Calculated properties

According to DFT-r2SCAN, TaMg2N3 (Cmc21) has a mass density of 5.70 g/cm^3 and an energy of cohesion of 5.56 eV/atom.